Simulation summary

DFT (PBEsol) predicts that hexagonal close-packed Mg (remark: doubtful) has a Fermi-surface average of vF of 9.617 10⁵ m/s. r2SCAN meta-GGA predicts that ZnIn2 (No. 225) (remark: doubtful) has a Fermi-surface average of vF of 13.83 10⁵ m/s. DFT (PBE) predicts that L10 AuCu (remark: doubtful) has a Fermi-surface average of vF of 10.09 10⁵ m/s. DFT (PBEsol) gives B2 ZrRu (No. 221) (biaxial ε∥ = -3%, (001) plane) (remark: doubtful) a Fermi-surface average of vF of 6.232 10⁵ m/s. r2SCAN meta-GGA gives L12 YAl3 (No. 221) a Fermi-surface average of vF of 8.705 10⁵ m/s, a polycrystalline shear modulus in the Voigt-Reuss-Hill approximation of 68.78 GPa, a VRH Young's modulus of 160.9 GPa, an elastic stiffness coefficient c11 of 170.7 GPa, an elastic stiffness coefficient c12 of 36.43 GPa and an elastic stiffness coefficient c44 of 69.90 GPa. WC predicts that Ru2PtNi (P-6m2) has a Fermi-surface average of vF of 3.122 10⁵ m/s. PBE+rVV10L predicts that gamma-CuTi-type TiAg (biaxial ε∥ = +3%, (001) plane) (remark: doubtful) has a Fermi-surface average of vF of 3.019 10⁵ m/s and a strain energy per atom of 13.29 meV per atom. DFT (PBE) gives L12 ScAl3 (No. 221) (in the ScGa3 lattice) (remark: doubtful) a Fermi-surface average of vF of 6.881 10⁵ m/s. PW91 predicts that ZrAl2 (No. 191) has a Fermi-surface average of vF of 6.310 10⁵ m/s. DFT (PBEsol) gives AgMo (No. 129) (remark: doubtful) a Fermi-surface average of vF of 4.101 10⁵ m/s. LAK predicts that InGaNAs (R3m) (remark: doubtful) has a Fermi-surface average of vF of 3.524 10⁵ m/s. DFT (PBEsol) gives AgCu2Al (No. 187) (in the AgCu2Sn lattice) (remark: doubtful) a Fermi-surface average of vF of 9.329 10⁵ m/s.